DFT results

crystal; case; functional; remark; Gibbs energy barrier at 25 °C (largest rise from the reactants or any minimum reached first) [kJ/mol]
breaking of the germanium–silicon bond of Ge(OSiH3)2(SiH3)-SiH3, a cluster mimicking SiGe covered by its native oxide, by the OH⁻ ion in water; 3 further explicit waters, etchant at 1 mol/L, an alternative to the lowest path found, associative path; r2SCAN-D4/SMD//B3LYP-D4; "this method missed its lab check; ωB97M-V's barriers for Ge and SiGe are far above those from measured etch rates"; 68.4